First-principles data

In5AlAs3Sb3 [Pm], neutral V_As (site 1 of 3), 24-atom cell | HSE | theoretical E_gap (HOMO-LUMO) 0.000 eV
Sc2HfIn [P4/mmm] | GGA-PBEsol | C13 69.84 GPa | C33 100.5 GPa | C44 80.01 GPa | VRH Poisson's ratio 0.255 | longitudinal wave speed cL in a polycrystal 4.448 km/s | polycrystalline transverse sound velocity 2.551 km/s